Calculated properties

formula, symmetry, case, functional, remark, result, experiment
Sn2Pb3Se2Te3, R3m, -2.4% uniaxial strain along [1-100], MACE-MPA-0 (machine-learned potential), -, "energy relative to the unstrained cell 2.272 meV/atom; uniaxial stress, positive in tension -0.915 GPa", -
intermetallic NbIr₅Al₄, "P4/mmm, #123", -, PET-OMAD-S (machine-learned potential), -, elastic constant C44 133.3 GPa; Poisson's ratio (Hill average) 0.287; longitudinal speed of sound in a polycrystal 5.276 km/s; transverse speed of sound in a polycrystal 2.882 km/s; elastic Debye temperature 398.9 K, -
potassium copper telluride (KCuTe), "Cmcm, #63", -, PBEsol, -, formation energy -0.40 eV per atom, -
scandium yttrium gallium nitride (Sc₂YGaN₄), "C2/m, #12", in the unit cell of Sc₂InGaN₄, PBEsol, doubtful, mean electronic relative permittivity 10.26; long-wavelength refractive index (mean over directions) 3.203, -
LaPtNAs, P4/nmm, -, PBEsol, -, computed band gap 0.00 eV, -
ordered Mg₀.₇₅Zn₀.₂₅O, "Cmmm, #65", at 8 GPa, rigid-ion Morse (force field), -, volume 9.0 Å³ per atom, -
Al, Cmcm, -, HSE06, -, density of states within about 0.2 eV of the Fermi level 0.344 states/eV per atom; mean Fermi velocity 14.12 10⁵ m/s, -
intermetallic BaRhZn₂, "R3̄m, #166", -, PBEsol, -, elastic constant C33 86.78 GPa; elastic constant C44 9.73 GPa; Poisson's ratio (Hill average) 0.379; longitudinal speed of sound in a polycrystal 3.483 km/s; transverse speed of sound in a polycrystal 1.538 km/s; elastic Debye temperature 182.5 K, -
intermetallic SrAg₂Al₃, "P6/mmm, #191", -, LAK, -, formation energy -0.21 eV per atom, -
copper gold iodide (CuAuI₂), "P4̄m2, #115", -, PET-OMAD-S+D3(BJ) (machine-learned potential), -, energy of mixing from CuI and AuI in the F-43m structure 4.652 meV/atom, -
ordered In₀.₅Ga₁.₅O₃, "Cm, #8", -, HSE06, -, computed band gap 3.72 eV, In0.5Ga1.5O3 (alloy): band gap = 4.55 eV (film)
cobalt gallium germanide (Co₂Ga₂Ge), "P3̄m1, #164", -, r²SCAN, -, lowest optical phonon at the zone centre (negative if imaginary) 143.6 cm⁻¹, -
InGaO3, Cmc21, -, HSE06+D3(BJ), without LO-TO splitting, highest zone-center phonon 742 cm⁻¹, -
monoclinic HfMo₂O₈, "C2/c, #15", -, PET-MAD-S 1.6 (machine-learned potential), -, lowest optical phonon at the zone centre (negative if imaginary) 67.54 cm⁻¹, -
ordered Cd₀.₅Hg₀.₅S, "P3m1, #156", -, HSE06, -, computed smallest direct gap 1.078 eV, -
NaAlSeS, "C2, #5", -, PBEsol, -, mean electronic relative permittivity 4.704; long-wavelength refractive index (mean over directions) 2.169, -
Ga₂CO, "I4̄2d, #122", -, PBEsol, -, formation energy -0.61 eV per atom, -
cesium rubidium arsenide (CsRb₂As), "Fm3̄m, #225", -, PBEsol+D3(BJ), -, electron effective mass 0.15 electron masses, -
Cu2As, P4/nmm, -, r²SCAN, -, formation energy 0.01 eV per atom, -
ordered K₀.₅Rb₀.₅ClF, "Cmcm, #63", -, PBEsol, -, formation energy -1.87 eV per atom, -
TiAu4, I4/m, -, PBEsol, without LO-TO splitting, highest zone-center phonon 208 cm⁻¹, -
TaS2, R-3m, -0.8% biaxial strain in the (0001) plane, LDA, -, "density of states within about 0.2 eV of the Fermi level 0.454 states/eV per atom; mean Fermi velocity 5.647 10⁵ m/s; energy relative to the unstrained cell 1.706 meV/atom; mean in-plane stress, positive in tension -1.728 GPa", -
intermetallic Ti₄PdAu, "Cmmm, #65", -, r²SCAN, -, density of states within about 0.2 eV of the Fermi level 0.544 states/eV per atom, -
hexagonal close-packed Ir, -, +3.6% (112̄0) biaxial strain, PBEsol+SOC, -, lowest optical phonon at the zone centre (negative if imaginary) 98.36 cm⁻¹, -
cesium lanthanum lead fluoride (CsLaPbF₆), "P3, #143", -, r2SCAN+rVV10, doubtful, electron effective mass 1.57 electron masses, -
magnesium indium selenide (MgIn₂Se₄), "I4̄2m, #121", +1.6% (110) biaxial strain, WC, -, "energy relative to the unstrained cell 3.072 meV/atom; mean in-plane stress, positive in tension 1.077 GPa", -
ordered Cs₀.₅Rb₀.₅InBr₃, "Cm, #8", -, r²SCAN, -, lowest optical phonon at the zone centre (negative if imaginary) 25.44 cm⁻¹; mean electronic relative permittivity 2.850; long-wavelength refractive index (mean over directions) 1.688, -
cesium rubidium tin oxide (CsRbSn₂O₃), "R3̄m, #166", -, PBEsol, -, hole mass (harmonic mean over directions) 0.208 m_e; shear modulus (Hill average) 19.64 GPa; Young's modulus (Hill average) 46.46 GPa; elastic constant C11 77.04 GPa; elastic constant C12 21.46 GPa, -
intermetallic NiRh₃Al₈, "Pm3̄m, #221", -, HSE06, -, computed band gap 0.00 eV, -
LaSi2NbO8, I-4, -, PBEsol, -, elastic constant C13 139.7 GPa; elastic constant C33 250.1 GPa; elastic constant C44 28.88 GPa; Poisson's ratio (Hill average) 0.367; longitudinal speed of sound in a polycrystal 7.194 km/s; transverse speed of sound in a polycrystal 3.296 km/s, -
MgGe₃S₂Se₂, "R3̄m, #166", -, HSE06, -, computed band gap 0.78 eV, -
intermetallic MnAu₅, "Cmmm, #65", in the unit cell of MnPd₅, vdW-DF-C09, -, magnetic moment 0.69 μB per atom, -